Computed values

r2SCAN meta-GGA run on Ru2B3 (P63/mmc) finished: bulk resistivity at room temperature = 5.1 μΩ cm
r2SCAN meta-GGA run on TcBe22 (No. 227) finished: mean vibrational wavenumber of the Tc sublattice = 215 cm^-1, mean vibrational wavenumber of the Be sublattice = 507 cm^-1
r2SCAN meta-GGA run on Ba2SrSc2O6 (No. 139) finished: mean vibrational wavenumber of the Ba sublattice = 102 cm^-1, mean vibrational wavenumber of the Sr sublattice = 144 cm^-1, mean vibrational wavenumber of the Sc sublattice = 310 cm^-1, mean vibrational wavenumber of the O sublattice = 345 cm^-1
r2SCAN+U run on Na2MnP2O7 (No. 2) finished: mean Na on-site force constant = 44 N/m, mean Mn on-site force constant = 142 N/m, mean P on-site force constant = 1025 N/m, mean O on-site force constant = 348 N/m